Computed values

Calculations on GeBi2In2Se7 in P-3m1 with SevenNet-0 (machine-learned potential) (remark: doubtful: it includes the strain energy of another functional's geometry) yield an enthalpy of formation of -0.40 eV/atom.
Calculations on Y2ZrSiO7 in Cm with HSEsol yield a calculated lowest direct bandgap of 6.271 eV.
Calculations on InAlZnO4 in R3m with HSEsol yield a calculated lowest direct bandgap of 3.546 eV.
With r2SCAN, we obtain for D022 TaAl3 in I4/mmm (+2% uniaxial strain along [110]) a calculated energy gap of 0.00 eV. Experiment gives unstrained TaAl3 (I4/mmm) a band gap of 0 eV (metallic, no gap).
Calculations on ZnCdGaIn3O8 in R3m with AM05 (remark: doubtful) yield a hole effective mass mh* harmonically averaged over directions of 1.596 m0.
Calculations on ordered Si0.5Ge0.5 in P3m1 (+1% axial strain in the [0001] direction) with r2SCAN yield a mean atomic volume of 21.6 Å3/atom.
With SCAN, we obtain for orthorhombic cesium lead tribromide in Pnma (remark: doubtful: it includes the strain energy of another functional's geometry) an enthalpy of formation of -1.56 eV/atom.
Calculations on VNb2CN2 in I4mm with PBE yield a product of resistivity and electron mean free path in the ab plane of 5.542 10⁻¹⁶ Ω m².
With PBE, we obtain for a sheet of GaSe (+0.8% biaxial strain in its plane) a lowest zone-center optical phonon frequency (negative if imaginary) of 57.40 cm^-1.
Calculations on CoTaSe2Te2 in P-6m2 with rVV10 yield a density of states N(E) averaged over approximately EF ± 0.2 eV of 0.801 states/eV per atom.
Calculations on TiSi3O8 in P-4m2 (+1% axial strain in the [001] direction) with rigid-ion Morse (force field) yield a mean atomic volume of 18.5 Å3/atom.
Calculations on ScIn2Ga3N6 in P31m (constrained to the ScIn2Al3N6 lattice) with PBEsol yield a mean nearest-neighbour (NN) spacing of 1.965 angstrom and a ⟨dNN⟩ (Ga site, 4-fold coordination) of 1.965 angstrom.
With revTPSS, we obtain for GeSi2O6 in C222 a calculated lowest direct bandgap of 4.965 eV.
Calculations on KErH2 in P-3m1 (constrained to the KLaH2 lattice) with r2SCAN yield a magnetization M of 0.75 μB per atom.
With LDA, we obtain for TlGaTi2S6 in Pmm2 (-1.6% biaxial strain parallel to (001)) a total energy per atom referenced to zero strain of 2.807 meV/atom and a half-trace of the in-plane stress tensor (compression negative) of -1.057 GPa.
With PW91, we obtain for Li6NBr3 in I4/m a calculated energy gap of 2.21 eV.
Calculations on diamond (carbon) (-2% biaxial strain parallel to (001)) with PBEsol (remark: without LO-TO splitting) yield a highest phonon wavenumber at q = 0 (without LO–TO splitting) of 1356 cm^-1. When unstrained C (diamond, Fd-3m) is measured, the highest zone-centre phonon is 1332 cm⁻¹ (single crystal, Raman).
Calculations on TiAgCoAl in Pmmm with PET-OMat-S (machine-learned potential) yield an enthalpy of formation of -0.13 eV/atom.
With PBEsol, we obtain for PbSr3F8 in C2/m an electron effective mass m* of 0.79 m0.
Calculations on 2H-tin(IV) sulfide (+0.8% biaxial strain parallel to (0001)) with GW (G0W0 from LDA) yield a calculated lowest direct bandgap of 2.349 eV. Measurements on unstrained SnS2 (CdI2 type, P-3m1) find a smallest direct gap of 2.88 eV (single crystal, forbidden direct transitions, optical absorption).
With rSCAN, we obtain for Na2PdH2 in I4/mmm a density of states N(E) averaged over approximately EF ± 0.2 eV of 0.065 states/eV per atom.
Calculations on MnPtTe2 in Imm2 with PET-OMat-S (machine-learned potential) yield a Voigt–Reuss–Hill shear modulus of 16.78 GPa and an aggregate Young's modulus Y (VRH) of 46.60 GPa.
Calculations on ordered Sn0.5Ge0.5Se in R-3m (+1% biaxial strain parallel to (0001), zero out-of-plane strain) with PBEsol yield a total energy per atom referenced to zero strain of 1.769 meV/atom and a half-trace of the in-plane stress tensor (compression negative) of 1.315 GPa.
With PBE, we obtain for In4SbBi3 in Pmma (ordered Pmma structure with 25% unlike-atom pairs) a mean atomic volume of 30.7 Å3/atom.